## monoclinic gallium sesquioxide, vacancy on the Ga sublattice next to Hf incorporated on the Ga sublattice, charge 0, spin 1, on the Ga site with 4 O at a mean 1.84 Å and the Ga site with 4 O at a mean 1.84 Å, about C2h symmetry, nucleus: Ga with 6 O at 1.92 to 2.08 Å, 1.98 Å from the atom with the most spin, mean of 4 alike
PBEsol on HSE06 geometries results
quadrupole coupling eQVzz/h of ⁶⁹Ga: 11.4 MHz
net spin on the atom (in its Voronoi cell): -0.006 electrons

## gallium mononitride (GaN), Mg incorporated on the Ga sublattice next to B incorporated on the Ga sublattice, charge 0, spin 1/2, about C1 symmetry, nucleus: Ga with 4 N at 1.92 to 1.94 Å, 1.94 Å from the atom with the most spin
r2SCAN on HSE06 geometries results
quadrupole coupling eQVzz/h of ⁶⁹Ga: 11.2 MHz
net spin on the atom (in its Voronoi cell): -0.004 electrons